Al2Ir4Ta3Sb3(010) (space group Fmm2); r2SCAN+rVV10 (remark: may be polar); surface energy per unit area 2.24 J/m^2
CsBaSr2Mg7Al9N16 (space group P1), (3-10) surface; r2SCAN (remark: may be polar); surface energy per unit area 1.26 J/m^2
WTaNa5Se8(112) (space group P-4); r2SCAN+rVV10 (remark: perhaps lowered by a distortion); surface energy per unit area 0.32 J/m^2
Sc2KAsS2(0001) (space group P6_3/mmc); r2SCAN+rVV10 (remark: may be polar); surface energy per unit area 1.32 J/m^2